First-principles data

CdSe(10-10) with a Ti overlayer by DFT-r2SCAN => interface energy -0.68 J/m²
W on N-terminated diamond(001) by DFT-r2SCAN => interface energy 3.53 J/m²
WSi2 on Si(001), with segregated Al by DFT-r2SCAN => interface energy 1.65 J/m²
PtGe on ZnTe(001) by DFT-r2SCAN => interface energy 0.92 J/m²
6H-SiC(000-1) with an YB12 overlayer by DFT-r2SCAN => interface energy 1.53 J/m²
Ge(001) with an YGa overlayer by DFT-r2SCAN => interface energy -0.33 J/m²
Si(001) with a Mo3Si overlayer, with segregated Bi by DFT-r2SCAN => interface energy 1.57 J/m²
GaN(000-1) with a CaMg2 overlayer by DFT-r2SCAN => interface energy 0.63 J/m²
AgZn on GaN(0001) by DFT-r2SCAN => interface energy 1.26 J/m²
GaN(0001) with a ZrRuSi overlayer by DFT-r2SCAN => interface energy 0.35 J/m²
ScRh3 on Ge(001) by DFT-r2SCAN => interface energy -0.28 J/m²
AlGaSb2(110) with an YGa2 overlayer by DFT-r2SCAN => interface energy 0.61 J/m²
Si(001) with an α-FeSi2 overlayer, with segregated Sn by DFT-r2SCAN => interface energy 1.18 J/m²
H-terminated diamond(001) with a ZrNi2Si2 overlayer by DFT-r2SCAN => interface energy 2.14 J/m²
AlGaN2(0001) with an Au3In overlayer by DFT-r2SCAN => interface energy 1.29 J/m²
AlSb(001) with a Sc3Si5 overlayer by DFT-r2SCAN => interface energy 0.45 J/m²
AlN(000-1) with an AuSn overlayer by DFT-r2SCAN => interface energy 1.70 J/m²
NiAl on Si(001) by DFT-r2SCAN => interface energy 1.10 J/m²
Si(001) with an Y3Si5 overlayer, with segregated Pd by DFT-r2SCAN => interface energy 0.55 J/m²
InAlAs2(110) with a NbPd3 overlayer by DFT-r2SCAN => interface energy 0.45 J/m²
Cd2SeTe(001) with a PdTe2 overlayer by DFT-r2SCAN => interface energy 0.59 J/m²
ZnS(001) with a Hf5Si3 overlayer by DFT-r2SCAN => interface energy 0.18 J/m²
3C-SiC(110) with an AuCu3 overlayer by DFT-r2SCAN => interface energy 2.32 J/m²
InP(110) with a HfN overlayer by DFT-r2SCAN => interface energy 1.41 J/m²
Si(001) with an IrSn2 overlayer by DFT-r2SCAN => interface energy 0.47 J/m²
Ge(110) with a Zr2Pd overlayer by DFT-r2SCAN => interface energy -0.16 J/m²
4H-SiC(0001) with a LuB2 overlayer by DFT-r2SCAN => interface energy 1.15 J/m²
SiGe(001) with a TiSe overlayer by DFT-r2SCAN => interface energy 0.87 J/m²
c-BN(001) with a MoP overlayer by DFT-r2SCAN => interface energy 5.08 J/m²
β-Ga2O3(100) with a VPt2 overlayer by DFT-r2SCAN => interface energy 1.37 J/m²
ZnO(10-10) with a ScP overlayer by DFT-r2SCAN => interface energy -0.79 J/m²
AlGaN2(10-10) with an Au5Sn overlayer by DFT-r2SCAN => interface energy 1.21 J/m²